Simulation summary

gaseous BCl(NH2), name: amidochloroboron
functional: binary-encounter-Bethe (BEB) theory on G0W0 levels//ωB97X-D3(BJ)
remark: not checked against measurements
total electron-impact ionization cross section at 10 eV: 0.158 Å²
total electron-impact ionization cross section at 12 eV: 0.429 Å²
total electron-impact ionization cross section at 15 eV: 1.38 Å²
total electron-impact ionization cross section at 20 eV: 3.17 Å²
total electron-impact ionization cross section at 30 eV: 5.71 Å²
total electron-impact ionization cross section at 50 eV: 7.74 Å²